Simulation summary

Formula & Symmetry & Case & Theory & Result \\
\hline
SrAg2Se2 & I4/mmm & - & GGA-PBEsol & softest optical mode frequency at q = 0 (negative if unstable) 48.42 cm-1; lowest photon energy hν with α ≥ 10 μm⁻¹ 1.614 eV; R at 589 nm 35.48 %; real part of the complex refractive index at 589 nm 3.360; imaginary part of the refractive index at 589 nm 1.349; real part of the complex refractive index at 193 nm 1.739 \\
Cd2Hg2ZnS5 & I-4m2 & -1% (001) biaxial strain & PET-OMat-S (machine-learned potential) & softest optical mode frequency at q = 0 (negative if unstable) 26.94 cm-1 \\
AuGaS2 & R-3m & - & GGA-PBEsol & softest optical mode frequency at q = 0 (negative if unstable) 66.53 cm-1; direction-averaged optical dielectric constant 9.492; directionally averaged long-wavelength refractive index 3.081 \\
LiClF2 & P6_3/mmc & - & GGA-PBEsol & softest optical mode frequency at q = 0 (negative if unstable) -46.86 cm-1; direction-averaged optical dielectric constant 2.690; directionally averaged long-wavelength refractive index 1.640 \\